Calculated properties

When CsCl-type TaW is calculated with DFT (PBEsol), the C44 is 71.33 GPa, the ν_VRH is 0.363, the polycrystalline longitudinal sound velocity is 4.504 km s⁻¹, the transverse wave speed cT in a polycrystalline solid is 2.087 km s⁻¹ and the Debye temperature from elastic constants is 274.8 K.